First-principles data

Within r2SCAN+rVV10, the etch step *HfF4 + *O + HF(g) + H2O(g) → *HfF4-F + *O-H + H2O(g) (HF splitting its H-F bond over HfF4 and O, with H2O as the proton's relay) on a-HfO₂ with 6.7 F/nm² (at a site where one Hf atom starts bonded to O at 1.96, O at 2.03, O at 2.03, F at 2.16, F at 2.18, F at 2.25, F at 2.43 Å, 1.19 nm² cell) (remark: one patch of a glass that a learned potential made; one site of one small amorphous model; the saddle covers only a later part of the step; the surface is metastable, as it has a lower form) is found to have a r(Hf-F) at the TS, bond formed of 1.97 Å, a O-H distance at the transition state (a bond that the reaction forms, shorter of two) of 1.00 Å, a O-H distance at the transition state (a bond that the reaction forms, longer of two) of 2.06 Å, a F-H separation at the saddle point (bond broken in the reaction) of 1.64 Å, an O-H separation at the saddle point (bond broken in the reaction) of 0.99 Å and a lower bound on the barrier's imaginary frequency along the reaction coordinate at the transition state of 124 1/cm.